DFT results

SnGe3S5Se3, sheet by HSE06 (remark: doubtful: it includes the strain energy of another functional's geometry) => mixing enthalpy ΔH_mix with respect to Sn4S5Se3 and Ge4S5Se3 in the same 2D structure 14.18 meV atom⁻¹